compound; space group; case; method; remark; result
Sc₅YGaN₇; R3m; -; GGA-PBEsol; -; formation enthalpy -1.75 eV/atom
Ga₃Al₃N₅Sb; Pmm2; -; MGGAC; -; electronic DOS in a window of about ±0.4 eV centered on the Fermi energy 0.091 states/eV per atom
Sn₂GeSe₃; C2/c; -; r2SCANh; doubtful: it includes the strain energy of another functional's geometry; energy difference ΔE with respect to the Immm ordered configuration 0.649 meV per atom
PdTe2; P-3m1; +3% biaxial strain in the (10-10) plane, other dimensions held; r²SCAN; -; "mean nearest-neighbour distance 2.728 Å; minimum first-shell coordination distance d_min of Pd 2.728 Å; longest Pd–neighbour distance in the first coordination sphere 2.743 Å"
MnCu₁₄Al; P4/mmm; -; HSE; -; "electronic DOS in a window of about ±0.4 eV centered on the Fermi energy 0.231 states/eV per atom; DOS spin polarization near E_F -2.35 %; maximum local spin moment 4.394 μB"
Pd₂CuIn; P4/mmm; -; PET-OMat-S (machine-learned potential); -; mean atomic volume 15.7 Å³ per atom
CdHgSTe; P3m1; +0.5% biaxial strain in the (11-20) plane; r²SCAN; -; mean atomic volume 30.5 Å³ per atom
PtSi; Pmmn; -; HSE; -; electronic DOS in a window of about ±0.4 eV centered on the Fermi energy 0.186 states/eV per atom
Ba2AuAg3Ge4; P-4m2; at 3 GPa; r²SCAN; -; mean atomic volume 22.1 Å³ per atom
NiCdF6; R-3; -2% uniaxial strain along [0001]; rMS-RPBEl; -; calculated minimum vertical band gap 2.131 eV
CdZn4S2Se3; R3m; -; PET-OMat-S (machine-learned potential); -; mean atomic volume 23.4 Å³ per atom
MgLa₂CoAu; P4/mmm; -; GGA-PBEsol; -; electronic DOS in a window of about ±0.2 eV centered on the Fermi energy 0.618 states/eV per atom
Fe₆GaIn; P4/mmm; at the lattice parameters of Fe₆GaAl; r²SCAN; -; "mean nearest-neighbour distance 2.529 Å; mean distance d_avg of the 12 nearest atoms from the In site 2.618 Å"
InCrGaF₆; C2; -; HSE; -; formation enthalpy -2.54 eV/atom
CaSbO₃; R3̄; at the lattice parameters of CaBiO₃; HSE; -; "calculated minimum vertical band gap 2.823 eV; median of the optical transition energies 6.665 eV"
La2InO2; I4/mmm; +1.6% biaxial strain in the (001) plane; HSE; -; "electronic DOS in a window of about ±0.2 eV centered on the Fermi energy 0.607 states/eV per atom; strain energy per atom 4.538 meV per atom; average in-plane stress (tensile positive) 1.684 GPa"